ωB97X-D3(BJ) gives the gas-phase reaction MoH2Cp2 + Si(OH)2(OSiH3)2 → MoH(OSi(OH)(OSiH3)2)Cp2 + H2 (second reactant: a molecular model of a geminal silanol; surface modeled: silica) a length of the reacting Mo–H bond in the first reactant of 1.67 Å, a MBO(Mo–H) for the reacting bond in the first reactant of 0.84, a q_Hirshfeld(Mo) in the first reactant of 0.35 e, an internuclear distance of the reacting H–O bond in the second reactant of 0.96 Å and a H-O Mayer BO (reacting bond, reactant 2) of 0.93.
ωB97X-D3(BJ) predicts that the gas-phase reaction MoH2Cp2 + Si(O)(OSiH3)2 → MoH(OSiH(OSiH3)2)Cp2 (second reactant: a molecular model of a silanone, which is an Si=O; surface modeled: silica) has a Mo–H distance in the product (broken bond) of 4.52 Å, a Mayer bond order of the broken Mo-H bond in the product of 0.00, a length of the new molybdenum–oxygen bond in the reaction product of 2.08 Å, a BO_Mayer(Mo–O) of the new bond in the product of 0.61, a length of the new silicon–hydrogen bond in the reaction product of 1.48 Å and a BO_Mayer(Si–H) of the new bond in the product of 0.97.
ωB97X-D3(BJ) predicts that the transition state of the gas-phase reaction MoH2Cp2 + SiH3NHSiH3 → MoH(N(SiH3)2)Cp2 + H2 (singlet path; second reactant: a molecular model of an imide bridge; surface modeled: silicon nitride) has a Mo···H separation in the bond undergoing cleavage of 2.37 Å, an order of the breaking molybdenum-hydrogen bond from Mayer analysis of 0.20, a H···N separation in the bond undergoing cleavage of 1.93 Å, an order of the breaking hydrogen-nitrogen bond from Mayer analysis of 0.00, an interatomic distance R(Mo-N) of the incipient bond of 2.97 Å and a Mo–N Mayer bond order (forming bond) of 0.16.
ωB97X-D3(BJ) gives the transition state of the gas-phase reaction MoH2Cp2 + C6H5OH → MoH(OC6H5)Cp2 + H2 (singlet path; second reactant: a molecular model of a phenolic hydroxyl; surface modeled: an oxidised carbon mask, or a resist) a Mo···H separation in the bond undergoing cleavage of 2.35 Å, an order of the breaking molybdenum-hydrogen bond from Mayer analysis of 0.23, a H···O separation in the bond undergoing cleavage of 1.71 Å, an order of the breaking hydrogen-oxygen bond from Mayer analysis of 0.06, an interatomic distance R(Mo-O) of the incipient bond of 2.76 Å and a Mo–O Mayer bond order (forming bond) of 0.22.
ωB97X-D3(BJ) gives the gas-phase reaction MoH2Cp2 + Si(OH)(OSiH3)3 → MoHCp2(OH) + SiH(OSiH3)3 (second reactant: a molecular model of a lone silanol; surface modeled: silica) a length of the reacting Mo–H bond in the first reactant of 1.67 Å, a MBO(Mo–H) for the reacting bond in the first reactant of 0.84, a q_Hirshfeld(Mo) in the first reactant of 0.35 e, an internuclear distance of the reacting Si–O bond in the second reactant of 1.63 Å, a Si-O Mayer BO (reacting bond, reactant 2) of 1.34 and a q_Hirshfeld(Si) at the reaction site in reactant 2 of 0.61 e.
ωB97X-D3(BJ) gives the reactant complex of the gas-phase insertion MoH2Cp2 + SiCl2 → MoH(SiHCl2)Cp2 (spin singlet) a Mo-H bond length (bond that breaks during the reaction) of 1.71 Å, a Mayer bond order (MBO) of the Mo–H bond cleaved during the reaction of 0.60, a distance between the Mo and Si atoms that become bonded in the reaction of 3.06 Å, a MBO of the Mo–Si bond that forms in the reaction of 0.40, a distance between the Si and H atoms that become bonded in the reaction of 1.83 Å and a MBO of the Si–H bond that forms in the reaction of 0.28.
ωB97X-D3(BJ) gives gaseous MoH(CO)3⁺ (singlet, cation of: tricarbonylhydridomolybdenum) a distance between the molybdenum and hydrogen atoms of 1.652 Å, a r(Mo-C) (center to ligand) of 1.967 Å, a smallest angle subtended at molybdenum by two bonded carbon atoms of 79 degrees, a largest C–Mo–C bond angle of 103 degrees, a smallest C–Mo–H bond angle of 61 degrees and a largest angle subtended at Mo by C and H of 112 degrees.
ωB97X-D3(BJ) gives the bimolecular gas-phase exchange MoCl₄ + SiH(CH₃)₃ → MoHCl₃ + SiCl(CH₃)₃ a newly formed Mo–H bond distance in product 1 of 1.65 Å, a Mayer bond order (MBO) of the newly formed Mo–H bond in the first product of 0.98, a Hirshfeld charge of Mo in the first product of 0.57 e, a distance between the newly bonded Si and Cl atoms in the second product of 2.08 Å, a MBO(Si–Cl) for the new bond in the second product of 1.09 and a Hirshfeld (stockholder) charge on the second product's Si atom of 0.39 e.